Simulation summary

With r2SCAN-D4//rev-vdW-DF2, we obtain for the sublimation Ag3(C5HF6N2)3(s) → Ag3(C5HF6N2)3(g) (C5HF6N2 has SMILES FC(F)(F)c1cc(C(F)(F)F)[n-]n1) (molecular crystal, space group P-1, 2 formula units per primitive cell, an ordered model of a disordered crystal) (remark: the same calculation in rev-vdW-DF2 missed its lab check on differences between like compounds) an electronic energy change on sublimation (no vibrational terms) of 184.4 kJ/mol, a solid-to-gas enthalpy change at 298 K of 179.3 kJ/mol and a change in D4 dispersion energy on sublimation (static, gas minus crystal) of 111.0 kJ/mol.
With PBE0-D4//rev-vdW-DF2, we obtain for the sublimation 1/2 In2(C12H26N2O2)2(Me)2(s) → InC13H29N2O2(g) (C12H26N2O2 has SMILES CN(C)CCN(CC(C)(C)[O-])CC(C)(C)[O-]) (hypothetical molecular crystal, P21/c, primitive cell containing 2 f.u., structure prototype: the Al analog) (remark: the same calculation in rev-vdW-DF2 missed its lab check on differences between like compounds) an electronic energy change on sublimation (no vibrational terms) of 141.5 kJ/mol and a ΔH$_{sub}$(298 K) estimated as ΔE$_{static}$ − 2RT of 136.6 kJ/mol.
Calculations on solid Ir(C8H13O3)3 (C8H13O3 has SMILES CC([O-])=CC(=O)OC(C)(C)C) (hypothetical molecular crystal, P21/c, primitive cell containing 4 f.u., structure prototype: the Fe analog) with rev-vdW-DF2 (remark: this method missed its lab check on differences between like compounds; this functional's sublimation energies depend on the pseudopotentials) yield an electronic energy change on sublimation (no vibrational terms) of 160.7 kJ/mol, a ΔH$_{sub}$(298 K) estimated as ΔE$_{static}$ − 2RT of 155.7 kJ/mol, a cohesive energy of the crystal relative to unrelaxed molecules of 173.5 kJ/mol and an energy of the gas-phase optimised molecule relative to the isolated molecule in its crystal conformation of -12.9 kJ/mol.
Calculations on solid Cr(C16H22Si2) (C16H22Si2 has SMILES C[Si](C)(c1ccccc1)[Si](C)(C)c1ccccc1) (molecular crystal in the Pnma structure, primitive cell containing 4 formula units) with r2SCAN-D4//rev-vdW-DF2 (remark: the same calculation in rev-vdW-DF2 missed its lab check on differences between like compounds) yield an electronic energy change on sublimation (no vibrational terms) of 112.0 kJ/mol, a solid-to-gas enthalpy change at 298 K of 107.1 kJ/mol and a change in D4 dispersion energy on sublimation (static, gas minus crystal) of 75.5 kJ/mol.
With r2SCAN-D4//rev-vdW-DF2, we obtain for the sublimation Ni3(hfac)6(s) → Ni3(hfac)6(g) (crystalline molecular solid, P21/c, 4 formula units per primitive unit cell, crystallographic disorder removed in the model) (remark: the same calculation in rev-vdW-DF2 missed its lab check on differences between like compounds) an electronic energy change on sublimation (no vibrational terms) of 175.9 kJ/mol, a ΔH$_{sub}$(298 K) estimated as ΔE$_{static}$ − 2RT of 170.9 kJ/mol and a change in D4 dispersion energy on sublimation (static, gas minus crystal) of 127.1 kJ/mol.
With r2SCAN-D4//rev-vdW-DF2, we obtain for solid Fe(C6H6O)(CO)3 (C6H6O has SMILES C=c1ccoc1=C) (molecular crystal, space group P2/c, 4 formula units per primitive cell) (remark: the same calculation in rev-vdW-DF2 missed its lab check on differences between like compounds) an electronic energy change on sublimation (no vibrational terms) of 76.2 kJ/mol, a solid-to-gas enthalpy change at 298 K of 70.8 kJ/mol and a change in D4 dispersion energy on sublimation (static, gas minus crystal) of 44.8 kJ/mol.
With r2SCAN-D4//rev-vdW-DF2, we obtain for solid Fe(tmeda)(C6H14N3)2 (C6H14N3 has SMILES CC[N-]N=NC(C)(C)C) (molecular crystal, space group Pna21, 4 formula units per primitive cell, an ordered model of a disordered crystal) (remark: the same calculation in rev-vdW-DF2 missed its lab check on differences between like compounds) an electronic energy change on sublimation (no vibrational terms) of 114.1 kJ/mol, a ΔH$_{sub}$(298 K) estimated as ΔE$_{static}$ − 2RT of 109.1 kJ/mol and a change in D4 dispersion energy on sublimation (static, gas minus crystal) of 79.8 kJ/mol.
With r2SCAN-D4//rev-vdW-DF2, we obtain for solid Fe(C7H6N)(C5H5) (C7H6N has SMILES N#CC[c-]1cccc1) (molecular solid crystallizing in P21/c, primitive cell containing 4 formula units) (remark: the same calculation in rev-vdW-DF2 missed its lab check on differences between like compounds) an electronic energy change on sublimation (no vibrational terms) of 97.3 kJ/mol, a solid-to-gas enthalpy change at 298 K of 91.7 kJ/mol and a change in D4 dispersion energy on sublimation (static, gas minus crystal) of 51.7 kJ/mol.